{"formula": "hexagonal In3Pd2RhY3", "sg": "P-62m, no. 189", "xc": "DFT (r2SCAN)", "wavelength (dip in reflectance) [nm]": 560, "reflectance (dip in reflectance) [%]": 43}
{"formula": "orthorhombic ordered Nb3In0.75Ga0.25", "sg": "Pmmm, no. 47", "xc": "DFT (r2SCAN)", "wavelength (dip in reflectance) [nm]": 490, "reflectance (dip in reflectance) [%]": 53}
{"formula": "cubic MnRb2I6", "sg": "Fm-3m, no. 225", "xc": "r²SCAN+U+rVV10", "wavelength (dip in reflectance) [nm]": 700, "reflectance (dip in reflectance) [%]": 3}
{"formula": "TaZn2Ga4", "sg": "I4/mmm", "xc": "DFT (r2SCAN)", "wavelength (dip in reflectance) [nm]": 620, "reflectance (dip in reflectance) [%]": 38}
{"formula": "monoclinic ordered Ti2Te2.5S0.5", "sg": "C2/m, no. 12", "xc": "DFT (r2SCAN)", "wavelength (dip in reflectance) [nm]": 480, "reflectance (dip in reflectance) [%]": 39}
{"formula": "tetragonal SnLa5Sb4", "sg": "I4/m, no. 87", "xc": "r²SCAN+rVV10", "wavelength (dip in reflectance) [nm]": 550, "reflectance (dip in reflectance) [%]": 32}
{"formula": "Ba2Zn3In2", "sg": "C2/m", "xc": "DFT (r2SCAN)", "wavelength (dip in reflectance) [nm]": 610, "reflectance (dip in reflectance) [%]": 43}
{"formula": "tetragonal tantalum diantimonide", "sg": "I4/mcm, no. 140", "xc": "DFT (r2SCAN)", "wavelength (dip in reflectance) [nm]": 410, "reflectance (dip in reflectance) [%]": 48}
{"formula": "HoAlGe", "sg": "Cmcm", "xc": "DFT (r2SCAN)", "wavelength (dip in reflectance) [nm]": 520, "reflectance (dip in reflectance) [%]": 51}
{"formula": "tetragonal Pd3MgBa2As4", "sg": "P-4m2, no. 115", "xc": "DFT (r2SCAN)", "wavelength (dip in reflectance) [nm]": 530, "reflectance (dip in reflectance) [%]": 23}
{"formula": "cubic RhCoTiGe", "sg": "F-43m, no. 216", "xc": "DFT (r2SCAN)", "wavelength (dip in reflectance) [nm]": 460, "reflectance (dip in reflectance) [%]": 50}
{"formula": "ScNi2Au", "sg": "P4/mmm", "xc": "DFT (r2SCAN)", "wavelength (dip in reflectance) [nm]": 430, "reflectance (dip in reflectance) [%]": 56}